Crystal	System	Functional	Remark	Result
aqueous cleavage of the Si-O bond of SiF2-O in the ring SiF2O(SiH2O)3 (a cluster model of SiO2) by HF2⁻	3 further explicit waters, etchant at 1 mol/L, associative path	PBE0-D3(BJ)/SMD//B3LYP-D4	this method missed its lab check	free energy of the pre-reaction complex with respect to the isolated reactants at 25 °C 25.7 kJ mol⁻¹; Gibbs energy of activation Δ‡G for TS1 measured from the isolated reactants (formation of the Si-F bond, 25 °C) 33.5 kJ mol⁻¹; Gibbs free energy at 25 °C of adduct intermediate Int1 referenced to the infinitely separated reactants 0.9 kJ mol⁻¹; relative Gibbs energy of TS2 at 25 °C (forming Si–F bond, 2 H transfers, separated reactants = 0) 30.5 kJ mol⁻¹; relative free energy at 25 °C of the adduct formed as the second intermediate, with the sum of the isolated reactants set to zero 7.8 kJ mol⁻¹; Gibbs energy of the third reaction intermediate (adduct) minus the summed Gibbs energies of the individual reactants at 25 °C 3.8 kJ mol⁻¹
aqueous-phase Si–N bond breaking by HF in silicon nitride modeled by the Si(NH2)2(OH)-NH2 cluster	3 further explicit waters, etchant at 1 mol/L, associative path	DLPNO-CCSD(T)/CBS//B3LYP-D4 plus ωB97M-V/SMD solvation	this method missed its lab check	free energy of the pre-reaction complex with respect to the isolated reactants at 25 °C -4.3 kJ mol⁻¹; Gibbs energy of activation Δ‡G for TS1 measured from the isolated reactants (formation of the Si-F bond, 25 °C) 15.6 kJ mol⁻¹; Gibbs free energy at 25 °C of adduct intermediate Int1 referenced to the infinitely separated reactants -51.0 kJ mol⁻¹; relative free energy at 25 °C of the adduct formed as the second intermediate, with the sum of the isolated reactants set to zero -47.0 kJ mol⁻¹; Gibbs energy at 25 °C of the second transition state, where the silicon–nitrogen bond breaks, referenced to infinitely separated reactants -33.9 kJ mol⁻¹; relative Gibbs energy of the post-reaction complex (25 °C, separated reactants as zero) -93.1 kJ mol⁻¹
aqueous cleavage of the Ge-F bond of [GeF5-F]²⁻ by water	3 further explicit waters, in pure water, dissociative path	ωB97M-V/C-PCM//B3LYP-D4	this method missed its lab check; continuum solvation is poor at so high a charge	free energy of the pre-reaction complex with respect to the isolated reactants at 25 °C 9.6 kJ mol⁻¹; Gibbs energy of the first transition state relative to the separated reactants (Ge-F breaks, 25 °C) 99.8 kJ/mol; ΔG(intermediate) vs. separated reactants (bond broken, site left vacant, 25 °C) 97.4 kJ mol⁻¹; relative Gibbs energy of the post-reaction complex (25 °C, separated reactants as zero) 32.0 kJ mol⁻¹
aqueous cleavage of the Si-O bond of Si(OH)3-OH by two HF	3 further explicit waters, etchant at 1 mol/L, its parts already together, associative path	PBE0-D3(BJ)/SMD//B3LYP-D4	this method missed its lab check	free energy of the pre-reaction complex with respect to the isolated reactants at 25 °C 19.7 kJ mol⁻¹; ΔG‡(TS1) vs. separated reactants (Si–F formation + H transfer, 25 °C) 58.3 kJ mol⁻¹; Gibbs free energy at 25 °C of adduct intermediate Int1 referenced to the infinitely separated reactants 31.4 kJ mol⁻¹; TS2 free energy vs. free reactants (3 H transfers, 25 °C) 35.6 kJ mol⁻¹; relative free energy at 25 °C of the adduct formed as the second intermediate, with the sum of the isolated reactants set to zero 24.9 kJ mol⁻¹; ΔG(TS3, Si–O cleavage) vs. separated reactants at 25 °C 31.8 kJ mol⁻¹
aqueous-phase rupture of the Si–O linkage by the HF/H3O⁺ pair in aluminum silicate modeled as the cluster Si(OH)3-OAl(OH)2(H2O)	3 further explicit waters, etchant at 1 mol/L, its parts already together, associative path	PBE0-D3(BJ)/SMD//B3LYP-D4	this method missed its lab check; includes the metal's uptake of water; the metal may hold too few waters; forms with a further bridge, which can be much lower, were left out	free energy of the pre-reaction complex with respect to the isolated reactants at 25 °C -43.5 kJ mol⁻¹; Gibbs energy of activation Δ‡G for TS1 measured from the isolated reactants (formation of the Si-F bond, 25 °C) 5.3 kJ mol⁻¹; Gibbs free energy at 25 °C of adduct intermediate Int1 referenced to the infinitely separated reactants -0.4 kJ mol⁻¹; free energy of the hydrogen-transfer transition state TS2 with respect to the isolated reactants at 25 °C 11.5 kJ mol⁻¹; relative free energy at 25 °C of the adduct formed as the second intermediate, with the sum of the isolated reactants set to zero -13.9 kJ mol⁻¹; ΔG(TS3, Si–O cleavage) vs. separated reactants at 25 °C -0.6 kJ mol⁻¹
aqueous reaction between the F⁻ anion and Si(OH)3-CH2SiH3 (a cluster analogue of SiC or SiCO) that breaks the Si–C linkage	1 further explicit water, etchant at 1 mol/L, associative path	PBE0-D3(BJ)/SMD//B3LYP-D4	this method missed its lab check; with so few waters the separated reactants lie too high, so the etchant seems too reactive	free energy of the pre-reaction complex with respect to the isolated reactants at 25 °C -15.1 kJ mol⁻¹; Gibbs energy of activation Δ‡G for TS1 measured from the isolated reactants (formation of the Si-F bond, 25 °C) 17.8 kJ mol⁻¹; ΔG of the adduct intermediate with respect to the separate reactants at 25 °C 8.0 kJ mol⁻¹; G(TS2) − ΣG(isolated reactants) for Si–C bond breaking with H transfer at 25 °C 92.5 kJ mol⁻¹; relative Gibbs energy of the post-reaction complex (25 °C, separated reactants as zero) -74.5 kJ mol⁻¹
aqueous cleavage of the Si-C bond of Si(OH)3-CH2Cl (a cluster model of a low-k film, as made or after a plasma) by OH⁻	3 further explicit waters, etchant at 1 mol/L, associative path	r2SCAN-D4/SMD//B3LYP-D4	this method missed its lab check	free energy of the pre-reaction complex with respect to the isolated reactants at 25 °C -19.6 kJ mol⁻¹; ΔG‡(TS1) vs. separated reactants (Si–O formation + H transfer, 25 °C) 35.2 kJ mol⁻¹; ΔG of the adduct intermediate with respect to the separate reactants at 25 °C 12.0 kJ mol⁻¹; G(TS2) − ΣG(isolated reactants) for Si–C bond breaking with H transfer at 25 °C 78.2 kJ mol⁻¹; relative Gibbs energy of the post-reaction complex (25 °C, separated reactants as zero) -113.4 kJ mol⁻¹
aqueous cleavage of the B-O bond of [B(OH)F2-OSiH3]⁻ (a cluster model of borosilicate glass) by H3PO4	3 further explicit waters, etchant at 1 mol/L, dissociative path	LC-ωPBE-D3(BJ)/SMD//B3LYP-D4	this method missed its lab check	free energy of the pre-reaction complex with respect to the isolated reactants at 25 °C 8.4 kJ mol⁻¹; Gibbs energy of the first transition state relative to the separated reactants (B-O breaks and H transfer, 25 °C) 66.4 kJ/mol; ΔG(intermediate) vs. separated reactants (bond broken, site left vacant, 25 °C) 61.9 kJ mol⁻¹; relative Gibbs energy of the post-reaction complex (25 °C, separated reactants as zero) 8.7 kJ mol⁻¹
the aqueous cleavage of the Ti-O bond of Ti(OH)3-OTi(OH)3 (a cluster model of TiO2) by acid hydrolysis with H3O⁺	3 further explicit waters, etchant at 1 mol/L, hydrolysis	PBE0-D3(BJ)/SMD//B3LYP-D4	this method missed its lab check; includes the metal's uptake of water; the metal may hold too few waters; forms with a further bridge, which can be much lower, were left out	free energy of the pre-reaction complex with respect to the isolated reactants at 25 °C 2.3 kJ mol⁻¹; Gibbs energy of activation Δ‡G from separated reactants (titanium–oxygen bond cleavage, T = 25 °C) 45.2 kJ mol⁻¹; relative Gibbs energy of the post-reaction complex (25 °C, separated reactants as zero) 32.0 kJ mol⁻¹
HF2⁻ attack on a Sn(OH)3-OSn(OH)3 cluster representing SnO2 with Sn–O bond rupture in aqueous medium	no further explicit waters, etchant at 1 mol/L, a path on which the metal first binds the new group	r2SCAN-D4/SMD//B3LYP-D4	this method missed its lab check; includes the metal's uptake of water; the metal may hold too few waters; with so few waters the separated reactants lie too high, so the etchant seems too reactive; forms with a further bridge, which can be much lower, were left out	free energy of the pre-reaction complex with respect to the isolated reactants at 25 °C -25.4 kJ mol⁻¹; ΔG‡(TS1) vs. separated reactants (Sn–F formation + H transfer, 25 °C) -17.5 kJ mol⁻¹; Gibbs energy with respect to the infinitely separated reactants of the intermediate with the bond intact and a new group other than water coordinated to the metal at 25 °C -69.4 kJ mol⁻¹; ΔG‡ of the second TS (Sn–O scission with H transfer, 25 °C) measured from the separated reactants 2.8 kJ mol⁻¹; relative Gibbs energy of the post-reaction complex (25 °C, separated reactants as zero) -82.7 kJ mol⁻¹
HF-mediated Si–O bond scission in the SiO2 model cluster Si(OSiH3)2Cl-OSiH3 in water	3 further explicit waters, etchant at 1 mol/L, associative path	PBE0-D3(BJ)/SMD//B3LYP-D4	this method missed its lab check	free energy of the pre-reaction complex with respect to the isolated reactants at 25 °C 33.0 kJ mol⁻¹; free energy of TS1 with respect to the isolated reactants at 25 °C (Si–F formation with 2 H transfers) 59.7 kJ mol⁻¹; Gibbs free energy at 25 °C of adduct intermediate Int1 referenced to the infinitely separated reactants 37.2 kJ mol⁻¹; free energy of the hydrogen-transfer transition state TS2 with respect to the isolated reactants at 25 °C 47.5 kJ mol⁻¹; ΔG(TS3, Si–O cleavage) vs. separated reactants at 25 °C 58.6 kJ mol⁻¹; relative Gibbs energy of the post-reaction complex (25 °C, separated reactants as zero) 40.8 kJ mol⁻¹
aqueous cleavage of the Si-Si bond of SiH2(OH)-SiH2BH3⁻ (a cluster model of boron-doped silicon) by water	3 further explicit waters, in pure water, direct path with no adduct	r2SCAN-D4/SMD//B3LYP-D4	this method missed its lab check	free energy of the pre-reaction complex with respect to the isolated reactants at 25 °C 11.7 kJ mol⁻¹; free energy of activation (ΔG‡) measured from the separate reactants for Si-Si bond rupture accompanied by Si-O bond formation and 4 hydrogen transfers at 25 °C 162.3 kJ mol⁻¹; relative Gibbs energy of the post-reaction complex (25 °C, separated reactants as zero) -90.1 kJ mol⁻¹
HF-mediated Ge–O bond scission in the GeO2 model cluster GeF3-OGe(OH)3 in water	3 further explicit waters, etchant at 1 mol/L, associative path	r2SCAN-D4/SMD//B3LYP-D4	this method missed its lab check	free energy of the pre-reaction complex with respect to the isolated reactants at 25 °C 12.2 kJ mol⁻¹; Gibbs free energy at 25 °C of adduct intermediate Int1 referenced to the infinitely separated reactants -50.2 kJ mol⁻¹; Gibbs free energy change ΔG on going from the separated reactants to the second TS (Ge–O bond formation) at 25 °C -33.9 kJ mol⁻¹; relative free energy at 25 °C of the adduct formed as the second intermediate, with the sum of the isolated reactants set to zero -55.3 kJ mol⁻¹; Gibbs energy of the third reaction intermediate (adduct) minus the summed Gibbs energies of the individual reactants at 25 °C -61.4 kJ mol⁻¹; ΔG(INT4) vs. separated reactants (adduct, 25 °C) -49.5 kJ mol⁻¹
the aqueous cleavage of the Si-O bond of Si(OCH2CH3)3-OCH2CH3 by water	3 further explicit waters, in pure water, associative path	PBE0-D3(BJ)/SMD//B3LYP-D4	this method missed its lab check	free energy of the pre-reaction complex with respect to the isolated reactants at 25 °C 11.2 kJ mol⁻¹; free energy of TS1 with respect to the isolated reactants at 25 °C (Si–O formation with 3 H transfers) 97.0 kJ mol⁻¹; Gibbs free energy at 25 °C of adduct intermediate Int1 referenced to the infinitely separated reactants 57.1 kJ mol⁻¹; relative free energy at 25 °C of the adduct formed as the second intermediate, with the sum of the isolated reactants set to zero 98.9 kJ mol⁻¹; relative Gibbs energy of the post-reaction complex (25 °C, separated reactants as zero) -0.1 kJ mol⁻¹
the aqueous cleavage of the Sn-O bond of Sn(OH)3-OIn(OH)2(H2O) (a cluster model of an oxide of In, Ga, Zn or Sn, such as IGZO or ITO) by F⁻	3 further explicit waters, etchant at 1 mol/L, a path on which the metal first binds the new group	PBE0-D3(BJ)/SMD//B3LYP-D4	this method missed its lab check; includes the metal's uptake of water; the metal may hold too few waters; forms with a further bridge, which can be much lower, were left out	free energy of the pre-reaction complex with respect to the isolated reactants at 25 °C -42.4 kJ mol⁻¹; Gibbs energy of activation Δ‡G for TS1 measured from the isolated reactants (formation of the Sn-F bond, 25 °C) -20.0 kJ mol⁻¹; Gibbs energy with respect to the infinitely separated reactants of the intermediate with the bond intact and a new group other than water coordinated to the metal at 25 °C -74.4 kJ mol⁻¹; Gibbs energy at 25 °C of the second transition state, where the tin–oxygen bond breaks, referenced to infinitely separated reactants -37.0 kJ mol⁻¹; relative Gibbs energy of the post-reaction complex (25 °C, separated reactants as zero) -44.5 kJ mol⁻¹
breaking of the Si-C bond by H2O attack on Si(OH)F2-CH3 (a molecular model of low-k organosilicate) in aqueous media	3 further explicit waters, in pure water, associative path	PBE0-D3(BJ)/SMD//B3LYP-D4	this method missed its lab check	free energy of the pre-reaction complex with respect to the isolated reactants at 25 °C 12.3 kJ mol⁻¹; Gibbs energy of activation Δ‡G for TS1 measured from the isolated reactants (formation of the Si-O bond, 25 °C) 47.8 kJ mol⁻¹; ΔG of the adduct intermediate with respect to the separate reactants at 25 °C 42.7 kJ mol⁻¹; TS2 free energy relative to the reactants at infinite separation (Si-C breaking, transfer of 2 H, T = 25 °C) 159.9 kJ mol⁻¹; relative Gibbs energy of the post-reaction complex (25 °C, separated reactants as zero) -70.0 kJ mol⁻¹